Simulation summary

Calculations on a V_B-C_B pair in h-BN (at the measured lattice, charge 0, spin 1, about Cs symmetry, nucleus: N with 2 B at 1.40 Å, with the most spin) with PBEsol on HSE06 geometries (remark: not fully relaxed) yield an a_iso(¹⁴N) of 36.3 MHz, an axial part b of the ¹⁴N hyperfine interaction (A∥ = a_iso + 2b) of 17.5 MHz, a ¹⁴N NQCC of 3.26 MHz and an atomic spin population (Voronoi partitioning) of 0.719 electrons.

With HSE, we obtain for a Mn_Ga-Ge_Ga pair in GaN (charge +1, spin 2, about C1 symmetry, nucleus: N with 1 Mn at 1.92 Å and 3 Ga at 1.97 Å, 1.92 Å from the atom with the most spin) an a_iso(¹⁴N) of -3.68 MHz, an axial part b of the ¹⁴N hyperfine interaction (A∥ = a_iso + 2b) of -1.82 MHz, a ¹⁴N NQCC of 1.01 MHz, a quadrupolar asymmetry parameter η_Q of 0.05, an atomic spin population (Voronoi partitioning) of -0.090 electrons and a l = 0 projected spin population in the atom's PAW sphere of -0.007 electrons.